In on P's site in zinc-blende InP (F-43m) (charge +3, spin 1/2, about Cs symmetry, nucleus: In with 3 P at 2.49 to 2.56 Å and 1 In at 2.87 Å, 2.87 Å from the atom with the most spin, mean of 2 alike) was studied in r²SCAN on HSE06 geometries (remark: this charge is never the stable one; the isotropic part lacks core polarization; in a test radical the isotropic part was over 25% off the all-electron value), where its isotropic part of the ¹¹⁵In hyperfine interaction equals 166 MHz and its anisotropic ¹¹⁵In hyperfine interaction constant b (A∥ = a + 2b) equals 68.6 MHz. Within HSE, Cr_{In} in bixbyite In2O3 (Ia-3) (charge +2, spin 1/2, on the In site with 6 O at a mean 2.19 Å, about C2 symmetry, nucleus: In with 5 O at 2.14 to 2.17 Å, 3.47 Å from the atom with the most spin, mean of 2 alike) (remark: the isotropic part lacks core polarization) is found to have an isotropic part of the ¹¹⁵In hyperfine interaction of 39.1 MHz and an anisotropic ¹¹⁵In hyperfine interaction constant b (A∥ = a + 2b) of 1.21 MHz. Within DD-PBE0 on HSE06 geometries, Re_{Ga} in ZnGaInO4 (P2/m) (Ga and Zn ordered in rows, charge +2, spin 1, about Cs symmetry, nucleus: In with 6 O at 2.15 to 2.31 Å, 3.69 Å from the atom with the most spin) (remark: the isotropic part lacks core polarization) is found to have an isotropic part of the ¹¹⁵In hyperfine interaction of 22.7 MHz and an anisotropic ¹¹⁵In hyperfine interaction constant b (A∥ = a + 2b) of 1.97 MHz.